Calculations on trigonal Ni3Ti5Cl24 (P-31m) with r2SCAN+U+rVV10 yield a bulk modulus of 16 GPa. With DFT-r2SCAN, we obtain for Mn3B (Cmcm) a bulk modulus of 112 GPa.